Simulation summary

1. 2H-aluminum nitride, complex of a substitutional B impurity at the Al site and interstitial H, charge 0, spin 1/2, about Cs symmetry, nucleus: Al with 4 N at 1.88 to 1.92 Å and 1 B at 2.46 Å, 2.46 Å from the atom with the most spin, mean of 2 alike: DFT-HSE06 (remark: this charge is never the stable one) e²qQ/h of ²⁷Al -2.20 MHz, quadrupolar asymmetry parameter η_Q 0.72, N↑ − N↓ in the atom's Voronoi cell 0.059 electrons, integrated s spin density inside the atomic PAW sphere -0.001 electrons, l = 1 component of the spin population in the atom's PAW sphere 0.007 electrons, integrated d spin density inside the atomic PAW sphere 0.013 electrons
2. sapphire (aluminum oxide), interstitial Ru, charge +1, spin 1/2, about Ci symmetry, nucleus: Al with 6 O at 1.84 to 2.05 Å, 2.84 Å from the atom with the most spin, mean of 2 alike: PBEsol on HSE06 geometries e²qQ/h of ²⁷Al -1.88 MHz, N↑ − N↓ in the atom's Voronoi cell -0.001 electrons